Computed values

According to r2SCAN+rVV10, the reaction Mo(cht)(CO)2* + H2 → Mo(cht)(CO)2(H2) (which leaves the surface) on product state of Mo(cht)(CO)₃ → Mo(cht)(CO)₂* + CO on amorphous HfO₂ with 6.7 OH per nm² (1.19 nm² supercell) (remark: not checked against measurements; a higher saddle may lie on the way; one patch of a glass that a learned potential made; the precursor's own reaction is doubtful; the reference surface relaxed to a lower form; the surface rearranged as it relaxed) has an activation barrier (from the adsorbed state) of 0.80 eV and a transition-state energy (relative to the separated reactants) of 0.70 eV. According to rev-vdW-DF2//r2SCAN+rVV10, the reaction Co(C5H5)(CO)* + H2 → CoH(C5H5)(CO)* + H* (with that H on an atom that held the fragment) on amorphous Si3N4 with 4.3 NH2 and 4.3 NH per nm², carrying the product of CoCp(CO)2 → Co(C5H5)(CO)* + CO (1.16 nm² supercell) (remark: not checked against measurements; a spin crossing wasn't calculated; from a constrained structure, not a true saddle; its edge-sharing tetrahedra may be unusually reactive; its electronic state is in doubt; one patch of a glass that a learned potential made; the precursor's own reaction is doubtful; the slab has a lower form) has an activation barrier (from the adsorbed state) of 0.90 eV and a transition-state energy (relative to the separated reactants) of 0.80 eV. At the r2SCAN+rVV10 level, the reaction RuO4 → RuO4* (between the inhibitors) at a full inhibitor layer of 1-octanethiol (bound by OctSH → C8H17S* + ½ H2; 5.7 per nm²) on Ru(0001) (clean surface) (1.57 nm² supercell) (remark: not checked against measurements; the adsorbed precursor is ionized, so this holds only at about one per cell; the inhibitors move aside, over an unknown barrier; the top may be a constrained point on the way into the layer) shows an activation barrier (from the adsorbed state) of 0.60 eV. At the rev-vdW-DF2//r2SCAN+rVV10 level, the reaction Mo(CO)6 → Mo(CO)5* + CO on OCH₃-functionalized α-cristobalite SiO₂(101) (4.9 groups nm⁻²) (1.63 nm² supercell) (remark: r2SCAN+rVV10 missed its lab check on barriers; a lower, reacted state exists) shows an activation barrier (from the adsorbed state) of 1.43 eV. At the optB88-vdW//r2SCAN+rVV10 level, the reaction CH3O3S* → CH3O2S* + O* at a full inhibitor layer of methanesulfonic acid (bound by MeSO3H → CH3SO3* + ½ H2; 5.9 per nm²) on Mo(110) (clean surface) (1.54 nm² supercell) (remark: r2SCAN+rVV10 missed its lab check on layers' densities and losses) shows an activation barrier of 1.07 eV. According to rev-vdW-DF2//r2SCAN+rVV10, the reaction F* + MoCl5 → Cl* + MoFCl4 on F-covered TiN(111) with all sites of the next N plane occupied by F (0.93 nm² supercell) (remark: r2SCAN+rVV10 missed its lab check on barriers; an approximate top, which may be no true saddle) has an activation barrier (from the adsorbed state) of 1.21 eV and a transition-state energy (relative to the separated reactants) of 0.65 eV. At the optB88-vdW//r2SCAN+rVV10 level, the reaction O-H* + Mo(NMe2)4 → O-Mo(NMe2)3* + HNMe2 (Mo(NMe2)4 = tetrakis(dimethylamido)molybdenum) on amorphous WO₃ slab with a surface OH density of 4.1 per nm², modeling the native oxide on tungsten (1.46 nm² supercell) (remark: r2SCAN+rVV10 missed its lab check on barriers; a lower path may exist; one patch of a glass that a learned potential made) shows an activation barrier (from the adsorbed state) of 0.27 eV and a transition-state energy (relative to the separated reactants) of -1.95 eV. According to r2SCAN+rVV10, the reaction SiMe2(NMe2)2 → C6H17N2Si* + H* (by C-H scission, with the H going to the surface's N; SiMe2(NMe2)2 = bis(dimethylamino)dimethylsilane) on distorted cubic TaN(100), bare (1.54 nm² supercell) (remark: this method missed its lab check on barriers; a structure isn't fully relaxed; the ideal slab's distortion is peculiar to this cell) has an activation barrier (from the adsorbed state) of 0.86 eV and a transition-state energy (relative to the separated reactants) of -1.66 eV.